First-principles data

According to transition-state theory on PBEsol with r²SCAN+rVV10's prefactor, a single Mn adatom on the Rh(100) surface (remark: the same calculation in r2SCAN+rVV10 missed its lab check on barriers) has a per-path rate constant for hopping in the lowest-barrier direction at 25 °C of 3.4 s⁻¹, a per-path rate constant for hopping in the lowest-barrier direction at 100 °C of 870 s⁻¹, a per-path rate constant for hopping in the lowest-barrier direction at 250 °C of 490000 s⁻¹ and a per-path rate constant for hopping in the lowest-barrier direction at 400 °C of 1.6e+07 s⁻¹.

According to r2SCAN meta-GGA, an O atom (bonded to 3 In and 1 Zn; 3.60 Å from the defect) at interstitial H (charge -1; as H on metal; nearest metals Zn at 1.7 Å, In at 1.9 Å, Zn at 2.8 Å, Zn at 3.0 Å and Zn at 3.4 Å) in amorphous In-Zn oxide (In:Zn = 2:1) (remark: such values missed their lab check; a learned potential made the glass; usually not the lowest form at this charge; includes a lasting rearrangement of the glass) has a C_Q(¹⁷O) of 3.01 MHz and an EFG asymmetry parameter η of 0.79.

At the one-shot HSE06 on r²SCAN+rVV10 orbitals and geometries level, a vacuum-separated Hf0.5Zr0.5O2 (100) slab containing 6 cation planes and constructed from the non-centrosymmetric orthorhombic structure (space group Pca2_1) (polar axis c, Hf and Zr in alternate planes, 1×2 cell, bare, doped with 1 N for O and 1 F for O per 51 Å² cell, dopants in the middle layers) (remark: not checked against measurements; the doped film is only metastable; the k-mesh can miss a band edge) shows an IP at the higher-vacuum-level face (pre-doping) of 8.05 eV, an ionisation energy at the face with the lower vacuum level before doping of 8.30 eV, an EA, face with the higher undoped vacuum level of 2.96 eV, an electron affinity of the surface that had the lower vacuum level before doping of 3.21 eV and a calculated band gap (counting any surface states) of 5.09 eV.

According to DD-PBE0 on HSE06 geometries, Ge on Al's site next to Si on Al's site in alpha-Al2O3 (R-3c) (charge -1, spin 1/2, about C3 symmetry, nucleus: Si with 6 O at 1.77 to 1.87 Å, part of the defect, 3.29 Å from the atom with the most spin) (remark: this charge is never the stable one; the isotropic part lacks core polarization) has a ²⁹Si a_iso of 1.71 MHz and a ²⁹Si anisotropic hyperfine parameter b (with A∥ = a + 2b) of -0.49 MHz.

At the HSE06//r²SCAN+rVV10 level, the reaction OH(surface) + HBr(g) → Br(surface) + H2O(g) on GaN (10-10) slab with every top Ga bonded to one OH and every top N to one H, after swapping 6.1 OH/nm² for Br (cell area 0.99 nm²) (remark: not checked against measurements) shows an average reaction energy from zero to this coverage of -0.37 eV and a coverage-averaged reaction energy, 4.1 nm⁻² → this coverage of -0.10 eV.

At the HISS level, a Ge vacancy near the interface of SiO2 on Si0.75Ge0.25(001) strained to Si (4.7 Å into the Si0.75Ge0.25 from interface 2, at a site bonded to 1 Ge + 3 Si) (remark: one site in one model; the defect moves or rebonds away from this site; not converged with the cell's size; the same calculation in HSE06 missed its lab check) shows an E(-1/-2) − EV, with EV of Si0.75Ge0.25 of 1.15 eV.

According to HSE06 ΔSCF on r²SCAN geometries, an In atom (with a share of the trapped electrons; neighbours O at 2.21, 2.23, 2.26, 2.26 and 2.53 Å; nearest metal In at 3.12 Å; 1.76 Å from the defect) at an O vacancy (charge 0; the missing O was bonded to 4 In; nearest metals In at 1.8 Å, In at 1.9 Å, In at 2.2 Å, In at 2.9 Å and In at 3.5 Å) in amorphous In2O3 (remark: not checked against measurements; a learned potential made the glass; it may ionize in a larger cell) has a ΔBE(In 3d) relative to the In mean in the defect-free film of -0.21 eV.

According to transition-state theory on rev-vdW-DF2 with r²SCAN+rVV10's prefactor, a single O adatom on bare InP(110) (remark: the same calculation in r2SCAN+rVV10 missed its lab check on barriers) has a jump rate per path in the next-easiest direction after the easiest at 25 °C of 7.5e-20 s⁻¹, a jump rate per path in the next-easiest direction after the easiest at 100 °C of 1.9e-13 s⁻¹, a jump rate per path in the next-easiest direction after the easiest at 250 °C of 3.9e-06 s⁻¹ and a jump rate per path in the next-easiest direction after the easiest at 400 °C of 0.044 s⁻¹.

At the HSE06 ΔSCF on r²SCAN geometries level, the F–Si complex (F_C–Si_C) in 4H-silicon carbide (4H polytype, charge +3, on the C site with 4 Si at 1.89 Å, atom: C with 4 Si at 1.81 to 1.92 Å, 3.1 Å from the defect) (remark: such values missed their lab check) shows a carbon 1s core-electron binding energy minus its value at the same site in the defect-free lattice of 1.50 eV and a C 1s core-level shift with respect to the site-averaged pristine bulk value of 1.47 eV.

According to PBEsol on rescaled r²SCAN geometries, Ar_i migration in tungsten (Im-3m) (remark: not checked against measurements; the small cell strains the interstitial, raising its energy; the small cell strains the saddle, raising its energy) has a migration energy for three-dimensional diffusion excluding zero-point energy of 0.27 eV and a 3D diffusion barrier with r2SCAN zero-point correction of 0.26 eV.

According to ωB97M-V/SMD//B3LYP-D4, OH⁻-mediated In–As bond scission in the InAs model cluster In(OH)2(H2O)-AsH2 in water (2 extra explicit H2O, [etchant] = 1 M, hydrolysis pathway) (remark: this method missed its lab check; the change with temperature is unreliable; the metal has fewer neighbors than in many solids, so may react far more easily than its film; the metal may hold too few waters; ωB97M-V's barriers on metals are below measured ones) has an effective activation Gibbs energy at 80 °C (maximum rise above the lowest preceding minimum, reactants included) of 111.7 kJ/mol and a log10 of the per-bond transition state theory rate in s⁻¹ at 80 °C in 1 M etchant of -3.7.

According to HSE06 on r²SCAN geometries, a Ga atom (with a share of the trapped electrons; neighbours O at 1.93, 1.93, 2.01 and 2.05 Å; nearest metal In at 2.86 Å; 1.86 Å from the defect) at an O vacancy (charge 0; the missing O was bonded to 1 In and 2 Ga; nearest metals In at 1.5 Å, Ga at 1.9 Å, In at 3.2 Å, Ga at 3.2 Å and Ga at 3.4 Å) in a-InGaO (In:Ga = 2:1) (remark: such values missed their lab check; a learned potential made the glass; includes a lasting rearrangement of the glass) has a gallium-71 quadrupolar coupling C_Q of -12.4 MHz and an EFG asymmetry parameter η of 0.51.

At the RPBE//rev-vdW-DF2 level, the reaction H2* → 2 H* on Mo(321) precovered with 1.8 PhEt per nm² (1.67 nm² cell, PhEt: ethylbenzene) (remark: the clean surface's cell may differ in width) shows a difference in gas-referenced transition-state energy between the covered and clean surfaces (covered − clean) of 0.25 eV.

At the r²SCAN on r²SCAN+rVV10 geometries level, the reaction Al-O + H2 → Al-H + H-O of one molecule with one Al-O bond in amorphous LaAlO3 (at one 1.78 Å bond picked for a low transition state, with the attacked Al bonded to 4 O, and the leaving O to 3 Al and 1 La at angles of 91°, 92° and 175° to the bond) (remark: the same calculation in r2SCAN+rVV10 missed its lab check on reaction energies; a learned potential made the glass; other bonds change too; the search is unsure in glasses with a metal; the attacked bond doesn't fully break) shows a net reaction energy E_rxn (reference: molecule in vacuum and empty glass matrix, negative values favorable) of 0.61 eV.

According to HISS, F on O's site next to Hf on Si's site in α-quartz SiO2 (P3221) (net spin 0 μB at charge +1 and 1 μB at charge 0, in a metastable form at charge 0) (remark: it has rearranged away from the named sites; one charge is never the lowest (negative U)) has a mass-weighted lattice relaxation ΔQ between the +1 and 0 charge states of 11.47 amu^½ Å and a largest atomic displacement between the +1 and 0 charge states of 0.75 Å.

According to BEEF-vdW on rev-vdW-DF2 geometries, an ordered monolayer of the alkyne C10H18 (R-C≡CH → RCC* + ½ H2, R = octyl) on clean aluminum (111) surface (Γ = 3.63 molecules nm⁻², 1/cell) (remark: not checked against measurements) has a substrate workfunction (WF) before SAM deposition of 4.29 eV.